Simulation summary

Calculations on Ag4 Bi1 Mg5 (P4/mmm) with r²SCAN yield a formation energy of -0.17 eV/atom. With r2SCAN+U, we obtain for Sr2MgMoO6 (I4/m) a formation energy of -2.87 eV/atom. With r²SCAN, we obtain for Cr1 Mn1 P2 (Pmc21) a formation energy of -0.54 eV/atom. With r2SCAN+U, we obtain for C1 Li1 Mn1 Na2 O7 P1 (P1) a formation energy of -2.26 eV/atom. With r2SCAN+rVV10, we obtain for Nb2CuSi2 (Immm) a formation energy of -0.57 eV/atom. Calculations on Fe6CoAl (R-3m) with r²SCAN yield a formation energy of -0.13 eV/atom. With r²SCAN, we obtain for Sr8Bi10O27 (R-3) a formation energy of -1.80 eV/atom. Calculations on In2Ga (C2/m) with r2SCAN+rVV10 yield a formation energy of 0.07 eV/atom.